4H-carborundum, B–S complex (B_Si–S_C), 4H polytype, charge 0, spin 1/2, on the hexagonal site of C and the hexagonal site of Si, about Cs symmetry, nucleus: Si with 4 C at 1.88 to 1.89 Å, 3.1 Å from the atom with the most spin, mean of 2 alike / HSE (remark: the cell is far too small for this state; sensitive to the k-mesh; rough, as it's sensitive to the k-mesh; the isotropic part lacks core polarization) / isotropic part of the ²⁹Si hyperfine tensor -25.5 MHz / anisotropic ²⁹Si hyperfine constant b (A∥ = a + 2b) -1.44 MHz